Relaxed structures from a DFT study of a Ga vacancy near the interface of Al2O3 on In0.5Ga0.5As(110)

They can include metastable forms and reference structures, such as a clean host or a free molecule. Learned potentials proposed many of the starting structures, and made any amorphous part.

A periodic cell (Al60As54Ga29H4In24O90, charge +1), relaxed in r2SCAN:
261
Lattice="11.849 0 0 0 12.4576 0 0.4713 -0.3127 30.4117" pbc="T T T"
As 1.555 4.018 0.168
As 1.553 8.127 0.208
As 7.34 8.222 0.156
As 7.816 4.104 0.413
As 1.524 12.288 0.356
Ga 3.008 6.074 0.493
Ga 9.072 1.872 0.618
Ga 8.882 6.428 0.658
Ga 8.902 10.027 0.696
As 7.7 12.257 0.786
Ga 2.627 1.954 0.875
Ga 2.652 10.184 0.876
H 8.473 12.27 2.088
In 0.145 4.025 2.382
In 6.009 8.1 2.433
In 6.055 4.047 2.45
In 0.203 8.122 2.455
In 0.085 12.243 2.542
As 4.372 2.005 2.606
As 4.375 6.051 2.573
As 10.373 6.104 2.586
As 4.35 10.136 2.637
As 10.417 1.927 2.661
As 10.364 10.135 2.659
In 5.773 12.292 2.661
As 1.62 3.98 4.597
As 7.568 3.959 4.614
Ga 8.941 6.041 4.639
As 1.67 8.08 4.635
As 7.54 8.092 4.591
Ga 2.99 1.915 4.694
Ga 8.908 1.875 4.661
Ga 3.057 6.015 4.655
Ga 2.999 10.168 4.717
Ga 8.896 10.166 4.655
As 1.657 12.259 4.658
As 7.511 12.256 4.664
In 5.969 3.92 6.71
In 11.863 3.92 6.673
As 4.364 5.984 6.747
As 10.265 5.993 6.736
In 5.96 8.06 6.691
In 11.862 8.069 6.664
As 10.269 10.156 6.714
In 11.87 12.235 6.704
As 10.259 1.843 6.755
As 4.346 1.86 6.778
As 4.371 10.145 6.767
In 5.946 12.241 6.764
Ga 2.942 1.836 8.832
Ga 8.893 1.821 8.841
As 1.57 3.899 8.801
As 7.522 3.885 8.84
Ga 2.954 5.967 8.775
Ga 8.899 5.956 8.811
As 1.589 8.044 8.767
As 7.547 8.039 8.792
Ga 2.961 10.117 8.796
Ga 8.9 10.127 8.77
As 1.601 12.204 8.803
As 7.535 12.2 8.849
As 4.314 5.938 10.839
In 11.831 7.995 10.832
As 10.256 10.099 10.836
As 4.284 1.79 10.94
In 11.862 3.842 10.917
In 5.899 3.85 10.915
As 10.236 5.914 10.913
In 5.924 8 10.851
As 4.33 10.076 10.854
In 5.877 12.192 10.883
In 11.851 12.186 10.871
As 10.23 1.79 10.964
Ga 8.771 10.16 12.788
Ga 2.968 5.893 12.892
Ga 8.809 5.935 12.945
As 1.532 7.964 12.937
Ga 2.945 9.996 12.882
As 1.633 12.096 12.946
Ga 8.807 1.805 13.016
As 1.662 3.789 12.988
As 7.472 8.026 12.968
As 7.413 12.21 13.01
Ga 3.06 1.705 13.112
As 7.443 3.865 13.066
In 11.629 8.059 14.915
As 9.958 10.11 14.911
In 11.758 12.056 14.893
As 10.403 1.795 15.037
As 4.299 5.819 14.975
As 10.216 5.883 14.98
In 5.852 7.889 15.04
As 4.2 9.923 14.994
In 11.985 3.937 15.095
In 5.921 3.713 15.231
As 4.474 1.532 15.271
In 6.153 11.657 15.3
Ga 2.564 6.297 16.643
As 8.284 10.368 16.728
Ga 2.565 9.829 16.818
As 1.569 12.174 16.985
Ga 2.814 2.011 17.057
Ga 9.01 5.988 17.123
As 0.956 8.039 17.149
As 7.957 3.687 17.16
As 7.415 8.014 17.198
As 1.502 4.173 17.321
Ga 9.969 2.03 17.413
O 3.566 6.731 18.222
H 3.391 9.557 18.187
O 10.736 10.121 18.243
Al 11.5 11.624 18.54
O 10.969 3.08 18.566
H 7.357 3.617 18.552
O 10.579 0.68 18.787
O 3.409 1.608 18.876
O 10.009 5.788 18.935
O 5.095 4.231 19.072
O 5.7 -0.17 19.342
Al 11.403 4.696 19.286
Al 2.274 0.222 19.382
Al 3.921 5.471 19.374
Al 3.878 8.087 19.352
O 5.24 9.191 19.437
Al 10.217 9.275 19.621
Al 7.055 8.763 19.69
O 8.864 8.15 19.815
O 0.856 11.375 19.839
Al 4.153 2.837 19.941
Al 11.253 1.957 19.991
O 7.325 10.426 20.079
Al 5.14 10.851 20.119
O 2.906 4.25 20.191
O 3.308 11.351 20.195
O 1.176 1.499 20.259
Al 6.364 4.235 20.345
Al 9.011 6.449 20.267
O 2.351 8.472 20.307
O 7.407 5.678 20.437
O 0.762 5.78 20.4
O 4.597 6.76 20.393
Al 6.354 0.809 20.547
O 6.072 2.516 20.462
Al 1.984 10.226 20.544
O 11.46 8.592 20.708
O 10.97 3.74 20.822
O 10.05 10.643 20.828
Al 0.944 7.477 20.927
O 8.069 0.545 21.055
Al 8.428 11.228 21.102
O 6.811 8.116 21.413
Al 1.794 4.729 21.471
Al 5.953 6.553 21.54
O 10.65 1.237 21.593
O 3.663 2.25 21.603
Al 1.979 1.913 21.764
O 5.52 4.731 21.83
O 9.848 6.149 21.861
O 5.157 10.373 21.941
O 5.411 0.521 21.987
Al 11.269 10.041 22
Al 8.988 1.504 22.2
O 1.269 10.063 22.157
Al 10.181 4.384 22.25
O 1.26 3.332 22.476
O 8.76 3.254 22.587
Al 6.589 9.47 22.554
O 2.726 5.574 22.685
O 0.664 7.15 22.721
O 7.929 10.649 22.675
Al 11.562 0.52 22.936
O 1.511 0.601 22.88
Al 4.955 2.053 22.917
Al 10.726 7.279 23.029
O 5.239 6.752 23.13
Al 4.823 11.715 23.089
O 10.534 8.993 23.232
Al 4.44 5.158 23.303
O 11.106 11.371 23.293
O 9.023 0.613 23.744
O 11.191 4.527 23.681
Al 2.016 9.765 23.717
O 2.943 8.29 23.845
O 6.508 2.026 23.895
Al 2.057 6.71 23.93
O 4.369 3.521 23.967
O 4.155 0.829 24.057
Al 7.622 3.364 24.114
O 3.273 10.992 24.076
O 11.345 1.714 24.224
Al 0.594 3.157 24.217
O 6.173 8.871 24.162
O 6.199 11.729 24.169
Al 7.95 11.633 24.253
Al 2.424 0.665 24.425
Al 4.599 7.791 24.376
O 6.947 4.824 24.646
O 10.193 6.812 24.633
Al 10.76 10.176 24.631
O 2.146 2.35 24.885
O 3.682 6.123 24.893
O 0.757 9.83 24.921
O 8.939 10.402 25.05
Al 9.8 1.512 25.103
Al 5.876 0.654 25.279
O 8.907 3.021 25.312
Al 11.296 5.438 25.254
O 0.981 6.482 25.395
Al 3.758 2.922 25.509
O 12.155 3.927 25.805
O 7.607 0.337 25.896
Al 6.614 8.615 25.872
Al 3.369 11.092 25.909
O 2.15 -0.08 25.995
O 7.58 7.106 26.037
O 4.881 8.273 26.112
Al 9.33 7.112 26.165
O 4.97 1.861 26.323
Al 6.902 5.41 26.272
O 4.943 11.58 26.33
O 10.839 10.352 26.433
Al 3.85 5.709 26.627
O 3.044 4.09 26.692
O 10.185 1.481 26.794
O 10.26 5.719 26.755
O 2.58 9.793 26.8
Al 0.717 10.007 26.78
Al 9.039 10.15 26.84
O 7.169 9.896 26.948
Al 9.034 3.127 27.112
O 5.435 5.53 27.084
Al 1.378 3.742 27.208
Al 1.245 6.881 27.154
O 9.492 8.419 27.328
O 2.962 7.047 27.431
O 7.794 4.392 27.452
Al 3.796 8.647 27.495
Al 7.908 0.366 27.648
O 12.215 8.336 27.6
Al 1.814 0.41 27.749
Al 5.778 10.811 27.71
O 0.988 2.049 27.757
O 0.799 5.322 27.94
O 0.565 11.555 27.933
O 9.114 11.554 27.979
Al 4.958 1.288 28.091
O 8.058 2.033 28.137
Al 11.134 1.914 28.21
O 6.29 -0.044 28.318
O 3.394 0.636 28.346
O 10.439 3.557 28.279
Al 10.909 5.259 28.345
O 4.765 9.652 28.493
Al 10.731 8.296 28.644
Al 6.995 3.371 28.789
Al 10.778 11.537 28.764
O 5.461 2.67 28.972
O 10.552 6.638 29.364
O 10.723 0.774 29.473
O 10.609 9.869 29.49
H 4.535 5.771 29.747

A periodic cell (Al60As54Ga29H4In24O90, net moment 1 μB), relaxed in r2SCAN:
261
Lattice="11.849 0 0 0 12.4576 0 0.4713 -0.3127 30.4117" pbc="T T T"
As 1.647 4.129 0.144
As 1.616 8.242 0.2
As 7.357 8.268 0.186
As 1.624 12.438 0.313
As 7.81 4.149 0.422
Ga 3.084 6.2 0.492
Ga 9.066 1.905 0.645
Ga 8.895 6.458 0.659
Ga 8.94 10.032 0.726
Ga 2.72 10.305 0.843
As 7.721 12.285 0.801
Ga 2.75 2.096 0.869
H 8.528 12.297 2.083
In 0.214 4.139 2.357
In 6.11 4.179 2.494
In 0.267 8.231 2.456
In 6.056 8.223 2.479
In 0.162 12.369 2.504
As 10.476 2.04 2.637
As 4.447 2.13 2.627
As 4.424 6.179 2.588
As 10.428 6.21 2.568
As 4.397 10.267 2.63
As 10.437 10.253 2.653
In 5.838 12.41 2.705
As 1.716 -0.043 4.639
As 1.679 4.136 4.583
As 7.655 4.123 4.622
As 7.62 8.256 4.61
As 7.593 -0.042 4.685
Ga 8.993 2.034 4.666
Ga 3.052 2.072 4.701
Ga 3.114 6.172 4.67
Ga 9.028 6.204 4.651
As 1.725 8.236 4.65
Ga 3.059 10.323 4.718
Ga 8.985 10.327 4.673
In 0.106 -0.031 6.711
As 10.345 2.037 6.749
In 6.058 4.118 6.719
In 11.945 4.118 6.681
As 4.445 6.181 6.743
As 10.35 6.195 6.748
In 6.047 8.254 6.725
In 11.944 8.271 6.711
As 10.344 10.353 6.736
In 6.029 -0.024 6.796
As 4.431 2.056 6.761
As 4.452 10.338 6.754
As 1.702 -0.03 8.794
Ga 8.992 2.046 8.849
Ga 3.044 2.063 8.824
As 1.675 4.132 8.785
As 7.631 4.125 8.823
Ga 3.053 6.205 8.786
Ga 8.996 6.208 8.842
As 1.684 8.28 8.809
As 7.624 8.272 8.83
Ga 3.066 10.345 8.803
Ga 8.979 10.357 8.809
As 7.616 -0.022 8.876
As 4.404 6.215 10.847
As 4.464 10.335 10.843
In 11.958 -0.041 10.877
As 10.351 2.044 10.934
As 4.396 2.063 10.907
In 6.01 4.132 10.893
In 11.926 4.128 10.875
As 10.349 6.215 10.937
In 6.051 8.255 10.945
In 11.947 8.313 10.914
As 10.322 10.367 10.871
In 6 0.002 10.96
As 1.748 -0.081 12.938
As 1.69 4.139 12.94
Ga 2.992 6.244 12.867
Ga 3.167 10.341 12.929
As 7.601 0.022 13.034
Ga 3.027 2.048 12.983
Ga 8.965 2.062 13.02
As 7.585 4.135 12.997
Ga 8.949 6.202 13.012
Ga 9.006 10.399 12.976
As 1.644 8.336 13.054
As 7.628 8.288 13.051
In 11.795 12.223 14.816
As 4.362 6.314 14.872
As 4.73 10.472 14.908
As 10.489 2.017 15.029
In 12.008 4.119 15.048
In 5.848 4.189 14.989
In 11.575 8.503 15.026
As 4.348 2.08 15.095
As 10.341 6.153 15.103
As 9.939 10.461 15.191
In 6.261 0.229 15.306
In 6.156 8.265 15.262
Ga 2.682 6.37 16.64
Ga 3.155 10.573 16.722
As 1.645 8.578 16.752
As 1.566 -0.018 16.916
As 7.569 3.672 16.947
Ga 2.783 2.079 17.017
Ga 8.959 5.864 17.13
As 1.48 4.284 17.309
Ga 9.911 1.577 17.417
As 6.86 7.034 17.48
As 7.486 1.27 17.562
H 4.042 10.593 18.018
H 6.678 4.128 18.06
O 10.647 9.807 18.263
O 3.448 6.609 18.366
O 10.922 2.797 18.507
O 10.574 0.429 18.909
O 3.422 1.449 18.879
O 9.943 5.433 18.881
Al 11.073 11.238 19.082
O 4.955 4.044 19.179
Al 11.389 4.433 19.161
Al 2.145 0.127 19.287
Al 3.761 5.266 19.436
Al 7.096 8.375 19.531
O 5.145 9.026 19.522
O 8.081 9.844 19.476
Al 3.868 7.835 19.56
Al 9.799 9.064 19.563
O 0.849 11.205 19.742
O 8.823 7.644 19.867
O 6.311 11.55 19.949
Al 11.234 1.772 19.986
Al 4.023 2.659 20.01
O 1.149 1.345 20.281
O 2.749 4.045 20.251
Al 8.994 6.011 20.271
O 2.279 8.369 20.287
Al 4.895 10.608 20.274
O 3.238 11.284 20.258
Al 6.24 4.001 20.418
O 0.701 5.678 20.409
O 5.94 2.298 20.5
O 4.493 6.493 20.529
O 7.361 5.347 20.559
Al 1.918 10.115 20.552
Al 6.365 0.65 20.68
O 11.293 8.482 20.687
O 10.073 10.718 20.682
Al 8.15 11.113 20.657
O 11.003 3.568 20.782
Al 0.804 7.38 20.911
O 8.094 0.46 21.035
O 6.709 7.923 21.328
Al 1.643 4.58 21.519
O 10.684 1.121 21.646
Al 5.934 6.314 21.582
O 3.567 2.092 21.677
Al 1.882 1.75 21.819
O 5.431 4.503 21.914
O 9.835 5.891 21.878
Al 11.153 9.908 21.92
O 5.306 0.361 22.026
O 1.189 9.934 22.144
O 5.006 10.158 22.05
Al 9.018 1.349 22.192
Al 10.217 4.162 22.258
O 7.782 10.429 22.308
Al 6.469 9.214 22.493
O 8.762 3.086 22.587
O 1.161 3.158 22.552
O 2.628 5.41 22.719
O 0.588 7.041 22.715
Al 11.482 0.376 23.042
O 1.431 0.452 22.959
Al 4.871 1.927 22.958
Al 10.64 7.128 22.985
O 5.209 6.583 23.16
O 10.421 8.851 23.163
Al 4.793 11.57 23.191
Al 4.338 5.006 23.335
O 11.026 11.202 23.255
O 8.941 0.394 23.681
O 11.142 4.348 23.734
Al 1.973 9.639 23.699
O 2.901 8.156 23.811
O 6.475 1.923 23.877
Al 1.978 6.593 23.919
Al 7.981 11.322 23.868
O 4.299 3.381 24.027
O 4.123 0.686 24.112
Al 7.613 3.261 24.094
O 6.157 8.724 24.141
O 3.232 10.856 24.112
O 6.291 11.639 24.156
O 11.184 1.515 24.349
Al 0.478 2.949 24.316
Al 4.541 7.638 24.384
Al 2.383 0.522 24.472
O 6.949 4.724 24.628
O 10.153 6.69 24.616
Al 10.728 10.006 24.568
O 3.616 6.006 24.903
O 0.707 9.658 24.895
O 8.87 10.238 24.923
O 2.086 2.192 24.959
Al 9.497 1.231 25.217
Al 6.023 0.613 25.256
O 8.84 2.886 25.33
Al 11.254 5.311 25.264
O 0.927 6.373 25.395
Al 3.714 2.767 25.564
O 12.112 3.812 25.868
Al 6.58 8.502 25.859
Al 3.357 10.989 25.95
O 2.086 -0.237 26.029
O 7.741 0.453 25.956
O 7.546 7 26.04
Al 9.298 7.018 26.145
O 4.844 8.17 26.098
O 5.027 1.765 26.315
Al 6.875 5.296 26.256
O 10.784 10.308 26.342
O 4.962 11.451 26.282
Al 3.802 5.588 26.634
O 3.013 3.965 26.732
Al 0.667 9.931 26.748
O 10.216 5.632 26.76
O 2.54 9.681 26.804
Al 8.998 10.088 26.758
O 10.107 1.394 26.864
O 7.156 9.804 26.899
Al 9.008 3.029 27.134
O 5.399 5.423 27.056
Al 1.202 6.804 27.141
Al 1.344 3.65 27.267
O 9.469 8.359 27.274
O 2.924 6.944 27.428
O 7.757 4.293 27.455
Al 3.764 8.546 27.497
O 12.165 8.264 27.576
Al 7.941 0.327 27.721
Al 5.782 10.717 27.675
Al 1.782 0.295 27.802
O 0.965 1.949 27.814
O 0.513 11.437 27.946
O 0.76 5.259 27.951
O 9.094 11.448 27.966
Al 4.977 1.195 28.069
O 3.413 0.527 28.244
Al 11.103 1.832 28.233
O 6.301 -0.138 28.286
O 8.062 1.979 28.264
O 10.423 3.485 28.305
Al 10.871 5.191 28.351
O 4.76 9.566 28.46
Al 10.679 8.24 28.616
Al 6.968 3.314 28.828
Al 10.739 11.464 28.781
O 5.444 2.568 28.995
O 10.518 6.592 29.349
O 10.707 0.69 29.498
O 10.594 9.798 29.491
H 4.626 5.898 29.757

A periodic cell (Al60As54Ga29H4In24O90, charge -1), relaxed in r2SCAN:
261
Lattice="11.849 0 0 0 12.4576 0 0.4713 -0.3127 30.4117" pbc="T T T"
As 1.621 4.098 0.169
As 1.608 8.21 0.207
As 7.364 8.265 0.178
As 1.605 12.39 0.333
As 7.821 4.157 0.428
Ga 3.067 6.161 0.503
Ga 9.08 1.913 0.629
Ga 8.91 6.463 0.654
Ga 8.94 10.046 0.707
As 7.726 12.291 0.801
Ga 2.714 2.053 0.881
Ga 2.715 10.267 0.864
H 8.523 12.304 2.089
In 0.197 4.105 2.382
In 6.1 4.142 2.488
In 0.256 8.202 2.459
In 6.053 8.186 2.47
In 0.144 12.331 2.52
As 4.43 2.092 2.627
As 4.415 6.142 2.592
As 10.418 6.183 2.578
As 10.459 2.006 2.65
As 4.391 10.227 2.65
As 10.416 10.219 2.656
In 5.826 12.376 2.703
As 1.659 4.084 4.603
As 7.63 4.066 4.627
As 7.592 8.2 4.618
Ga 3.034 2.019 4.708
Ga 8.97 1.978 4.678
Ga 3.097 6.12 4.675
Ga 9.003 6.151 4.655
As 1.708 8.186 4.651
Ga 3.044 10.271 4.74
Ga 8.957 10.271 4.675
As 1.697 12.361 4.654
As 7.565 12.361 4.697
In 6.027 4.045 6.725
In 11.914 4.047 6.698
In 6.011 8.185 6.735
In 11.916 8.202 6.704
As 10.309 10.281 6.739
In 11.923 12.352 6.721
As 4.395 1.986 6.775
As 10.313 1.963 6.767
As 4.412 6.107 6.753
As 10.319 6.125 6.751
As 4.416 10.269 6.79
In 5.996 12.364 6.813
Ga 2.996 1.974 8.839
As 1.622 4.041 8.813
As 7.593 4.034 8.83
Ga 3.01 6.113 8.798
Ga 8.956 6.12 8.846
As 1.641 8.19 8.802
As 7.582 8.185 8.838
Ga 8.936 10.272 8.815
As 1.656 12.338 8.811
Ga 8.952 1.954 8.874
Ga 3.024 10.255 8.851
As 7.569 12.348 8.901
As 4.366 6.105 10.847
As 4.342 1.954 10.918
In 5.958 4.015 10.895
In 11.858 4.019 10.907
As 10.282 6.11 10.943
In 11.892 8.208 10.898
As 4.413 10.234 10.908
As 10.262 10.263 10.877
In 11.898 12.311 10.889
In 5.955 -0.103 11
As 10.277 1.93 10.982
In 6.001 8.155 10.957
Ga 2.953 6.134 12.87
As 1.714 12.259 12.93
Ga 2.96 1.945 12.994
As 1.63 4.035 12.961
As 7.478 3.986 13.026
Ga 8.848 6.051 13.008
As 1.593 8.211 12.999
Ga 3.12 10.205 13.018
Ga 8.952 10.276 12.997
As 7.496 -0.127 13.12
Ga 8.876 1.92 13.087
As 7.564 8.167 13.062
In 11.755 12.1 14.787
As 4.268 6.2 14.907
In 11.596 8.318 14.944
As 10.261 6.028 15.037
As 4.243 1.937 15.133
As 10.456 1.893 15.062
In 11.949 4.024 15.086
In 5.748 4.073 15.051
As 4.535 10.262 15.141
As 9.949 10.292 15.172
In 6.098 8.126 15.277
In 6.122 0.053 15.415
Ga 2.546 6.344 16.648
Ga 2.745 9.868 16.795
As 7.556 3.626 16.938
As 1.587 12.148 16.949
Ga 2.695 1.995 17.062
Ga 8.954 5.877 17.119
As 1.042 8.153 17.121
As 1.435 4.175 17.347
Ga 9.838 1.532 17.448
As 6.889 7.043 17.525
As 7.416 1.228 17.595
H 6.689 4.089 18.065
H 3.492 9.505 18.22
O 10.714 9.937 18.226
O 3.497 6.666 18.275
O 10.763 2.812 18.539
Al 11.539 11.381 18.499
O 10.675 0.413 18.832
O 3.456 1.487 18.87
O 9.932 5.487 18.861
Al 11.343 4.437 19.14
O 4.999 4.127 19.151
Al 2.24 0.144 19.336
Al 3.835 5.392 19.411
Al 3.915 8.011 19.376
O 8.119 9.997 19.412
Al 7.183 8.51 19.523
O 5.309 9.122 19.543
Al 9.885 9.303 19.593
O 8.927 7.811 19.841
O 0.917 11.27 19.776
Al 11.253 1.76 19.948
O 6.333 11.648 19.946
Al 4.056 2.756 19.974
O 1.192 1.404 20.242
O 2.813 4.151 20.22
Al 9.031 6.167 20.244
O 3.325 11.307 20.213
O 2.363 8.417 20.323
Al 4.985 10.66 20.337
Al 6.285 4.11 20.393
O 0.732 5.753 20.393
O 4.566 6.658 20.425
O 5.976 2.402 20.529
O 7.407 5.459 20.531
Al 1.974 10.143 20.552
Al 6.414 0.743 20.659
O 11.386 8.596 20.689
Al 8.238 11.188 20.68
O 11.064 3.625 20.773
O 9.995 10.699 20.848
Al 0.862 7.456 20.86
O 8.139 0.555 21.019
O 6.812 8.014 21.343
Al 1.683 4.672 21.478
Al 5.955 6.446 21.525
O 10.723 1.172 21.62
O 3.601 2.155 21.629
Al 1.913 1.834 21.784
O 9.88 5.989 21.848
O 5.451 4.632 21.866
Al 11.197 9.992 21.928
O 5.368 0.44 22.028
O 5.037 10.229 22.103
Al 9.066 1.43 22.176
Al 10.265 4.259 22.215
O 1.251 10.038 22.156
O 7.758 10.538 22.335
O 1.219 3.245 22.525
Al 6.512 9.279 22.514
O 8.815 3.174 22.568
O 2.669 5.496 22.693
O 0.637 7.118 22.697
O 1.476 0.537 22.929
Al 4.913 2.015 22.908
Al 11.533 0.444 23.016
Al 10.696 7.216 22.961
O 5.224 6.698 23.113
O 10.493 8.928 23.201
Al 4.846 11.667 23.212
Al 4.376 5.104 23.294
O 11.095 11.286 23.303
O 8.971 0.483 23.672
O 11.188 4.425 23.697
Al 2.007 9.723 23.701
O 2.937 8.245 23.841
O 6.525 2.037 23.853
Al 2.012 6.677 23.888
Al 8.01 11.409 23.877
O 4.34 3.467 23.981
O 4.164 0.793 24.089
Al 7.681 3.364 24.066
O 3.246 10.969 24.118
O 6.199 8.795 24.166
O 6.324 11.75 24.204
O 11.225 1.601 24.311
Al 0.523 3.027 24.271
Al 2.43 0.573 24.445
Al 4.58 7.715 24.38
O 6.991 4.808 24.619
O 10.187 6.747 24.591
Al 10.776 10.085 24.584
O 2.119 2.253 24.933
O 3.672 6.074 24.883
O 0.759 9.738 24.921
O 8.91 10.337 24.938
Al 6.116 0.779 25.211
Al 9.56 1.322 25.19
Al 11.293 5.379 25.23
O 8.894 2.975 25.314
O 0.971 6.435 25.378
Al 3.75 2.828 25.509
O 12.145 3.875 25.831
Al 6.612 8.557 25.878
O 2.122 -0.156 26.024
O 7.788 0.569 25.952
O 7.584 7.057 26.046
Al 3.362 11.039 25.956
Al 9.337 7.074 26.122
O 4.88 8.218 26.109
O 5.058 1.827 26.295
Al 6.911 5.357 26.254
O 4.955 11.444 26.325
O 10.819 10.347 26.37
Al 3.845 5.647 26.61
O 3.053 4.022 26.693
O 10.265 5.693 26.741
O 10.162 1.469 26.842
O 2.566 9.736 26.835
Al 0.702 9.975 26.763
Al 9.029 10.141 26.763
O 7.192 9.854 26.922
Al 9.048 3.086 27.121
O 5.436 5.474 27.057
Al 1.243 6.851 27.124
Al 1.382 3.702 27.214
O 9.499 8.404 27.268
O 7.793 4.345 27.448
O 2.962 6.993 27.421
Al 3.802 8.596 27.504
O 12.2 8.303 27.581
Al 7.961 0.385 27.71
Al 5.8 10.752 27.695
Al 1.811 0.367 27.772
O 0.995 2.016 27.798
O 0.806 5.299 27.934
O 0.547 11.506 27.943
Al 4.998 1.243 28.048
O 9.121 11.514 27.958
Al 11.135 1.895 28.229
O 6.326 -0.087 28.277
O 3.425 0.608 28.275
O 8.112 2.031 28.26
O 10.453 3.546 28.303
Al 10.916 5.244 28.33
O 4.804 9.581 28.501
Al 10.707 8.28 28.607
Al 7.003 3.359 28.811
Al 10.768 11.514 28.766
O 5.481 2.616 28.965
O 10.545 6.629 29.344
O 10.729 0.745 29.489
O 10.609 9.843 29.48
H 4.604 5.852 29.763
